DFT results

[r2SCAN] PuPd5Al2 [C2/m]: density of electronic states g(E) within roughly 0.4 eV on either side of the Fermi level = 0.463 states/eV per atom, max. atomic spin moment ms = 4.919 μB
[PBEsol] Y3IrAg2 [P-3m1]: enthalpy of formation = -0.52 eV per atom
[r2SCAN] (001)-oriented RuRh5Al6 surface [Immm, #71], 6.3 Å thick film: surface energy γ = 2.24 J/m²
[SOGGA] TaNbMoAl9 [Fmm2, #42], neutral interstitial H (H_{i}), 36-atom supercell, referenced to the pure elements (remark: doubtful: it includes the strain energy of another functional's geometry): defect formation enthalpy ΔHf = 0.92 eV
[PBEsol] Ti5VAu2 [P-4m2, #115]: density of electronic states g(E) within roughly 0.4 eV on either side of the Fermi level = 0.961 states/eV per atom
[r²SCAN+SOC] LaAg3Al [I4mm]: density of electronic states g(E) within roughly 0.2 eV on either side of the Fermi level = 0.738 states/eV per atom
[r2SCAN] Hf3Zr3AuSb2 [P31m, #157]: density of electronic states g(E) within roughly 0.4 eV on either side of the Fermi level = 0.572 states/eV per atom
[r2SCAN] (010)-oriented Rb2AgCl7 surface [C2/m, #12], 13.7 Å thick film: ionization potential = 7.20 eV